DFT-LDA gives MnFe3B4 (No. 25) a magnetocrystalline anisotropy per volume (positive for an easy axis) of -1.186 MJ/m³, an orbital moment of the most magnetic element of 0.012 μB, a Poisson's ratio (Hill average) of 0.292, a longitudinal speed of sound in a polycrystal of 8.524 km/s, a transverse speed of sound in a polycrystal of 4.623 km/s and an elastic Debye temperature of 782.2 K.

rev-vdW-DF2 gives N (No. 12) (pressurized to 1.5 GPa) (remark: doubtful) a hole mass (harmonic mean over directions) of 4.181 m_e.